DFT results

* β-Si3N4(0001) with mixed NH2 (6.0 per nm²) and NH (6.0 per nm²) termination, reaction N-SiH(NMe2)2* + NH3 → N-SiH(NH2)(NMe2)* + HNMe2 (co-reactant's ligand exchange; following N-H* + SiH(NMe2)3 → N-SiH(NMe2)2* + HNMe2; the grafted Si is bonded to one NH of the surface), A = 1.50 nm² per surface cell: transition-state theory on HSE06-D3(BJ)//r2SCAN+rVV10 (remark: r2SCAN+rVV10 missed its lab check on barriers) log10 of the rate of crossing the barrier in s⁻¹ (from the gas at 1 Torr, per free site, 100 °C) -16.0, log10 of the rate of crossing the barrier in s⁻¹ (from the gas at 1 Torr, per free site, 200 °C) -12.3, log10 of the rate of crossing the barrier in s⁻¹ (from the gas at 1 Torr, per free site, 300 °C) -9.9, log10 of the rate of crossing the barrier in s⁻¹ (from the gas at 1 Torr, per free site, 400 °C) -8.2, log10 of the rate constant of crossing the barrier in s⁻¹ (from the adsorbed state, 100 °C) -10.1, log10 of the rate constant of crossing the barrier in s⁻¹ (from the adsorbed state, 200 °C) -5.6
* Si(111), with one H on each top Si atom, etch step (*Si)GeH2Cl + HF(g) → *SiH + GeH2ClF(g) (HF breaking the last Ge-Si back bond), 1.15 nm² cell: transition-state theory on RPBE//r2SCAN+rVV10 (remark: r2SCAN+rVV10 missed its lab check on barriers) log10 of the rate of crossing the barrier in s⁻¹ (from the gas at 1 Torr, per free site, 25 °C) -26.6, log10 of the rate of crossing the barrier in s⁻¹ (from the gas at 1 Torr, per free site, 250 °C) -14.0, log10 of the rate of crossing the barrier in s⁻¹ (from the gas at 1 Torr, per free site, 600 °C) -7.1
* clean p(2×2)-reconstructed Ge(100) surface with buckled dimers, etch step CH3Cl(g) → CH3 (on 1 Ge) + Cl (on 1 Ge) (CH3Cl breaking its C-Cl bond), surface area of 1.28 nm² per cell: transition-state theory on r2SCAN+rVV10 (remark: not checked against measurements) log10 of the rate of crossing the barrier in s⁻¹ (from the gas at 1 Torr, per free site, 250 °C) 4.3, log10 of the rate of crossing the barrier in s⁻¹ (from the gas at 1 Torr, per free site, 600 °C) 3.6, log10 of the rate constant of crossing the barrier in s⁻¹ (from the adsorbed state, 25 °C) 7.7, log10 of the rate constant of crossing the barrier in s⁻¹ (from the adsorbed state, 250 °C) 9.6, log10 of the rate constant of crossing the barrier in s⁻¹ (from the adsorbed state, 600 °C) 10.6
* α-cristobalite SiO2(101) surface with a single-silanol density of 4.9 nm⁻², reaction O-InMe2* + O3 → O-InMe(CH2-OOOH)* (oxidant's insertion; following O-H* + InMe3 → O-InMe2* + CH4; the grafted In is bonded to one O and one OH of the surface), A = 1.63 nm² per surface cell: transition-state theory on RPBE//r2SCAN+rVV10 (remark: not checked against measurements; one determinant describes ozone poorly) log10 of the rate of crossing the barrier in s⁻¹ (from the gas at 1 Torr, per free site, 100 °C) -8.5, log10 of the rate of crossing the barrier in s⁻¹ (from the gas at 1 Torr, per free site, 200 °C) -6.2, log10 of the rate of crossing the barrier in s⁻¹ (from the gas at 1 Torr, per free site, 300 °C) -4.7, log10 of the rate of crossing the barrier in s⁻¹ (from the gas at 1 Torr, per free site, 400 °C) -3.7
* clean Si(001)-(2×1) capped with a single atomic layer of Ge, reaction SiH2Cl2(g) → SiHCl2* + H* (dissociative adsorption) at the two atoms of one dimer (bare Ge and bare Ge), A = 2.36 nm² per surface cell: transition-state theory on HSE06-D3(BJ)//r2SCAN+rVV10 (remark: r2SCAN+rVV10 missed its lab check on barriers) log10 of the rate of crossing the barrier in s⁻¹ (from the gas at 1 Torr, per free site, 400 °C) 0.9, log10 of the rate of crossing the barrier in s⁻¹ (from the gas at 1 Torr, per free site, 600 °C) 1.1, log10 of the rate of crossing the barrier in s⁻¹ (from the gas at 1 Torr, per free site, 800 °C) 1.3, log10 of the rate of crossing the barrier in s⁻¹ (from the gas at 1 Torr, per free site, 1000 °C) 1.4, log10 of the rate constant of crossing the barrier in s⁻¹ (from the adsorbed state, 400 °C) 7.5, log10 of the rate constant of crossing the barrier in s⁻¹ (from the adsorbed state, 600 °C) 8.5
* fluorinated anatase TiO2(001), with 4.7 terminal F per nm², etch step HF(g) → F (on 1 Ti) + H (on 1 O) (HF splitting its H-F bond, starting over Ti and O), surface area of 1.28 nm² per cell: transition-state theory on rev-vdW-DF2//r2SCAN+rVV10 (remark: not checked against measurements) log10 of the rate of crossing the barrier in s⁻¹ (from the gas at 1 Torr, per free site, 250 °C) 4.8, log10 of the rate of crossing the barrier in s⁻¹ (from the gas at 1 Torr, per free site, 600 °C) 4.2
* amorphous Al2O3 with 7.2 F/nm², ligand transfer F* + TiCl4 → Cl* + TiFCl3, which hands Cl to a top Al atom (originally bonded to 2 O and 2 F), surface area of 1.11 nm² per cell: transition-state theory on r2SCAN+rVV10 (remark: this method missed its lab check on barriers; a higher saddle may lie on the way; a lower path may exist; much of the barrier may be the way back from a partly reacted state; one patch of a glass that a learned potential made; the products lie above the transition state; the surface is metastable, as it has a lower form) log10 of the rate of crossing the barrier in s⁻¹ (from the gas at 1 Torr, per free site, 150 °C) 2.2, log10 of the rate of crossing the barrier in s⁻¹ (from the gas at 1 Torr, per free site, 250 °C) 1.8, log10 of the rate of crossing the barrier in s⁻¹ (from the gas at 1 Torr, per free site, 350 °C) 1.6, log10 of the rate constant of crossing the barrier in s⁻¹ (from the adsorbed state, 150 °C) 4.1, log10 of the rate constant of crossing the barrier in s⁻¹ (from the adsorbed state, 250 °C) 5.9, log10 of the rate constant of crossing the barrier in s⁻¹ (from the adsorbed state, 350 °C) 7.1
* clean Si(001)-(2×1) with one subsurface C atom just below the reaction site, reaction AsH3(g) → AsH2* + H* (dissociative adsorption) at the two atoms of one dimer (bare Si and bare Si), A = 2.36 nm² per surface cell: transition-state theory on r2SCAN+rVV10 (remark: this method missed its lab check on barriers) log10 of the rate of crossing the barrier in s⁻¹ (from the gas at 1 Torr, per free site, 400 °C) 4.5, log10 of the rate of crossing the barrier in s⁻¹ (from the gas at 1 Torr, per free site, 600 °C) 4.1, log10 of the rate of crossing the barrier in s⁻¹ (from the gas at 1 Torr, per free site, 800 °C) 3.9, log10 of the rate of crossing the barrier in s⁻¹ (from the gas at 1 Torr, per free site, 1000 °C) 3.7, log10 of the rate constant of crossing the barrier in s⁻¹ (from the adsorbed state, 400 °C) 9.3, log10 of the rate constant of crossing the barrier in s⁻¹ (from the adsorbed state, 600 °C) 10.0